{"formula": "amorphous HfO2 with 6.7 OH per nm²", "case": "reaction O-H* + HfCp(NMe2)3 → O-Hf(C5H5)(NMe2)2* + HNMe2 (HfCp(NMe2)3 = (cyclopentadienyl)tris(dimethylamido)hafnium) at a full inhibitor layer of methanesulfonic acid (bound by MeSO3H + OH* → CH3SO3* + H2O; 4.2 per nm²), less one molecule per cell,, 1.19 nm² cell", "xc": "ωB97M-V//r²SCAN+rVV10", "remark": "not checked against measurements; a spectator ligand has slipped on or left its metal; one patch of a glass that a learned potential made; the reference layer relaxed to a lower form", "reaction energy (from the separated reactants to the adsorbed products) [eV]": 0.55}
{"formula": "amorphous Si3N4 with 4.3×10¹⁴ cm⁻² NH2 and 4.3×10¹⁴ cm⁻² NH", "case": "(cyclopentadienyl)tris(dimethylamido)hafnium adsorbed on a full inhibitor layer of butylamine (bound by BuNH2 → C4H11N*; 1.7 per nm²), less one molecule per cell,, 1.16 nm² supercell, gas pressure 10 Pa", "xc": "transition-state theory on rev-vdW-DF2//r²SCAN+rVV10", "remark": "not checked against measurements; one patch of a glass that a learned potential made; the slab has a lower form; with estimated vibrations", "log10 of the equilibrium fractional coverage by the intact molecule, ignoring reactions (250 °C)": -5.9}
{"formula": "WSi2 (tungsten disilicide)", "case": "step running along the [1-11] direction on the (110) facet, C11b structure, unreconstructed, one layer high, from the vicinal (2 1 -1) surface with terraces 5.9 Å wide, second lowest-energy edge termination in PBEsol at midway chemical potentials, whose least coordinated atom is Si with 5 neighbours, with 1 more Si atom per period than the crystal and its terraces would have, for the Si atom with 5 neighbours within 3.13 Å", "xc": "PBEsol", "outward displacement from the bulk site (normal to the vicinal surface) [Å]": 0.12, "mean change in its bond lengths from the bulk [%]": 1.6}
{"formula": "oxygen vacancy in amorphous In–Ga–O (In:Ga = 1:2)", "case": "model 3 (180 atoms/cell)", "xc": "HISS + transition-state theory with r²SCAN prefactors", "remark": "a learned potential made the glass; not checked against measurements; the highest saddle's energy is only estimated", "log10 of the defect's diffusivity in cm²/s (at 100 °C, Fermi level at the conduction band minimum, with trapping at charge 0)": -20.6, "log10 of the defect's diffusivity in cm²/s (at 200 °C, Fermi level at the conduction band minimum, with trapping at charge 0)": -16.4, "log10 of the defect's diffusivity in cm²/s (at 300 °C, Fermi level at the conduction band minimum, with trapping at charge 0)": -13.6, "log10 of the defect's diffusivity in cm²/s (at 400 °C, Fermi level at the conduction band minimum, with trapping at charge 0)": -11.6}